Computed values

formula  space group  system  method  remark  result
cubic ordered Zr₃In₀.₅Al₀.₅  Pm-3  point defect V(Al)×, 32-atom simulation cell, with respect to the elemental phases  SevenNet-l3i5 (machine-learned potential)  -  defect formation energy 2.83 eV
orthorhombic Cd₃S₂Se  Fdd2  (010) facet, film thickness 18.8 Å  HSE06 hybrid DFT  -  computed smallest direct gap 2.143 eV
monoclinic ordered Sn₀.₂Ge₀.₄Si₀.₄  C2/m  (100) facet, H-passivated thin film, t = 10.1 Å  MACE-MPA-0 (machine-learned potential)  -  surface energy relative to the bulk and H2 molecules 0.184 J/m²
orthorhombic YWN₂  Pnma  -  r2SCAN meta-GGA  -  volume 12.0 Å³/atom
monoclinic B₆P₃AsSb₂  Cm  point defect As(B)× (next to 1 P), 36-atom simulation cell, with respect to the elemental phases  vdW-DF2  doubtful: it includes the strain energy of another functional's geometry  defect formation energy 4.88 eV
BaCaZn  -  (100) film, about 14 Å thick (on the ordered crystal's own axes), with Mg for the outermost Ca  vdW-DF3-opt2  -  work function 3.02 eV
Pt6Pd2B  Fm-3m  -  r2SCAN meta-GGA  -  lattice constant a 8.066 Å
Zr2Zn2GaAl  P-6m2  -  r2SCAN meta-GGA  -  energy of formation -0.53 eV/atom
orthorhombic GaAl₆N₇  Imm2  -  r2SCAN meta-GGA  -  computed widest gap near the Fermi level 3.696 eV; computed gap between filled and empty levels 3.696 eV
cubic MgScPtCu  F-43m  point defect Ga(Pt), site fraction 1/8  r2SCAN+rVV10  -  density of states within about 0.4 eV of the Fermi level 0.476 states/eV per atom
SrCuBiS3  P21/m  -  MACE-MPA-0+D3(BJ) (machine-learned potential)  -  volume 23.2 Å³/atom
tetragonal MnCo₂Si  P4/mmm  point defect V(Co)×, 32-atom simulation cell, with respect to the elemental phases  GAM  doubtful: it includes the strain energy of another functional's geometry  defect formation energy 2.89 eV
D022 TaPd₃  -  point defect Y(Pd) (site 2 of 2), site fraction 1/27  r2SCAN+D3(BJ)  -  substitution energy 1.97 eV
ZnAlNO  Pca21  (100) surface, 5.5 Å film  DFT-LDA  -  ionization energy 5.68 eV
orthorhombic AgAl  Pmmn  point defect V(Al)×, calculated in a cell of 32 atoms  r2SCAN meta-GGA  -  mean outward shift of the defect site's first shell of neighbours -0.032 Å; largest shift of a host atom 0.067 Å
tetragonal Li₂CuSn₂  I4₁/amd  -  SG4  -  density of states within about 0.2 eV of the Fermi level 0.269 states/eV per atom
monoclinic Cd₄HgZn₃Se₈  Cm  point defect V(Cd)× (site 4 of 4), 32-atom simulation cell, with respect to the elemental phases  MS2  doubtful: it includes the strain energy of another functional's geometry  defect formation energy 3.08 eV
Ru2P3N  Pm  -  MACE-MPA-0 (machine-learned potential)  -  bulk modulus 147 GPa
Co2Si3  P-3m1  -  GGA-PBEsol  -  density of states within about 0.2 eV of the Fermi level 0.307 states/eV per atom
In2GaAl3Sb6  P-4m2  neutral Sb vacancy (site 1 of 3), 24-atom cell, from the pure elements  GGA-PBEsol  -  defect formation energy 2.44 eV
6R-TaSe₂  -  point defect Ba(Ta) (site 2 of 2), site fraction 1/8  rVV10  -  substitution energy 2.01 eV
WMo₂O₈  -  point defect W(Mo)× in a sheet, calculated in a cell of 33 atoms  HSE06 hybrid DFT  doubtful  work function 5.77 eV
orthorhombic NbV₃Au₂  Amm2  -  r2SCAN meta-GGA  -  density of states within about 0.4 eV of the Fermi level 0.778 states/eV per atom; shear modulus (Hill average) 58.17 GPa; Young's modulus (Hill average) 158.4 GPa; energy of mixing from Nb2Au and V2Au in the Fmmm structure 17.06 meV/atom; Poisson's ratio (Hill average) 0.361; longitudinal speed of sound in a polycrystal 4.822 km/s
ZrNbSn2Te2Se6  Pm  -  rev-vdW-DF2  -  volume 27.7 Å³/atom